r²SCAN gives AgGaTeS (I212121) a me* of 0.13 m₀. rVV10 predicts that Sc3VO4Br4 (Fmm2) (at 6 GPa) has a largest atomic spin magnetic moment of 1.560 μ_B. HSE predicts that intermetallic CoNiAg (Imm2, no. 44) (cell parameters taken from CoNiCu) has a calculated bandgap of 0.00 eV. r²SCAN gives CuVO₃ (copper vanadium oxide) (Cm, no. 8) (remark: doubtful) a static relative permittivity of 9.4. r²SCAN predicts that YRu₂RhB₂ (yttrium ruthenium rhodium boride) (Cmmm, no. 65) has a resistivity ρ at 300 K of 32.9 uOhm cm. PET-MAD-S 1.6 (machine-learned potential) gives ZnAl2SiN4 (I-42m) a frequency of the lowest Γ-point optical mode (negative values denote imaginary frequencies) of 220.8 cm^-1. r2SCAN0 gives CaAl2As2 (R-3m) (on the lattice of CaIn2As2) a calculated direct gap Eg,dir of 1.395 eV. HSE gives intermetallic VWIrNi (Pmmm, no. 47) a frequency of the lowest Γ-point optical mode (negative values denote imaginary frequencies) of 139.5 cm^-1.